{"compound": "MoNbFeO₆", "space_group": "P4₂nm", "method": "r2SCAN+U shifted to the HSE06 gap", "ordinary refractive index at 589 nm": 2.91, "real part of the refractive index for E ∥ c at 589 nm": 2.76}
{"compound": "Cu₂AsPO₇", "space_group": "Cm", "method": "r2SCAN meta-GGA", "magnetization M [Bohr magnetons per atom]": 0.0}
{"compound": "BaNbF6", "space_group": "R-3m", "method": "HSE06 hybrid DFT", "largest magnitude of the magnetisation integrated over one Nb-centred atomic sphere [μ_B]": 0.49}
{"compound": "Ag₂Y₃Si₄", "space_group": "C2/m", "method": "r2SCAN meta-GGA", "elastic stiffness constant C11 [GPa]": 158, "elastic stiffness constant C12 [GPa]": 66.0, "elastic stiffness constant C13 [GPa]": 54.2, "elastic stiffness constant C22 [GPa]": 181, "elastic stiffness constant C23 [GPa]": 67.8, "elastic stiffness constant C33 [GPa]": 179}
{"compound": "MgBiO₂F", "space_group": "P4mm", "method": "r2SCAN meta-GGA", "B/G": 1.79, "compressional wave velocity [km/s]": 4.12, "shear sound velocity [km/s]": 2.33, "average elastic wave velocity vm [km/s]": 2.59, "Debye temperature [K]": 319, "κ_min [W/(m K)]": 0.83}
{"compound": "RhBa₂SbO₆", "space_group": "Fm3̄m", "method": "r2SCAN meta-GGA", "elastic stiffness constant C11 [GPa]": 312, "elastic stiffness constant C12 [GPa]": 81.6, "elastic stiffness constant C44 [GPa]": 87.8}
{"compound": "SnIn₃K₃S₈", "space_group": "R3̄m", "method": "r2SCAN+rVV10 shifted to the HSE06 gap", "calculated onset–gap separation (E_onset − E_gap) [eV]": 0.61, "direct-transition absorption onset at α = 10 × 10⁴ cm⁻¹ [eV]": 4.07, "direct absorption coefficient at 589 nm [per μm]": 0.00, "ideal solar conversion efficiency of a 0.5 micron thick PV cell without phonon-assisted absorption [%]": 5.2}
{"compound": "Pa₂MgO₆", "space_group": "Pnnm", "method": "r2SCAN meta-GGA", "valence-band separation Ev1 − Ev2 [eV]": 0.19}
{"compound": "RuNiFeGe", "space_group": "F4̄3m", "method": "r2SCAN meta-GGA", "mean Bader charge on iron atoms [e]": 0.58, "mean Bader charge on nickel atoms [e]": -0.10, "mean Bader charge on ruthenium atoms [e]": -0.60, "mean Bader charge on germanium atoms [e]": 0.13}
{"compound": "CmFeAsO", "space_group": "P4/nmm", "method": "r2SCAN shifted to the HSE06 gap", "calculated onset–gap separation (E_onset − E_gap) [eV]": 0.03, "direct-transition absorption onset at α = 10 × 10⁴ cm⁻¹ [eV]": 1.69, "direct absorption coefficient at 589 nm [per μm]": 13, "ideal solar conversion efficiency of a 0.5 micron thick PV cell without phonon-assisted absorption [%]": 30.8}
{"compound": "HfPb₂O₆", "space_group": "P4₂/mnm", "method": "r2SCAN meta-GGA", "electron DOS effective mass [mₑ]": 0.24, "effective density of states in the conduction band at 300 K [cm⁻³]": 2.9e+18, "splitting between the lowest and second-lowest conduction bands [eV]": 1.36, "effective mass of a hole (m*h) [mₑ]": 2.0, "hole density-of-states effective mass [mₑ]": 1.9, "effective DOS Nv (T = 300 K) [cm⁻³]": 6.4e+19}
{"compound": "InSn(BF4)F2", "space_group": "C2", "method": "r2SCAN+rVV10", "In 5s orbital occupancy per atom": 1.8, "In 5s-band center vs. VBM (occupied states) [eV]": -1.38, "In 5p orbital occupancy per atom": 0.5, "In 5p-band center vs. VBM (occupied states) [eV]": -3.06, "Sn 5s orbital occupancy per atom": 1.7, "Sn 5s-band center vs. VBM (occupied states) [eV]": -3.77}